Simulation summary

Q: What does MACE-MPA-0 (machine-learned potential) give for the (001) surface of CuSbTe (Pnma) (9.0 Å film)?
A: The γ$_{surf}$ is 0.63 J m⁻².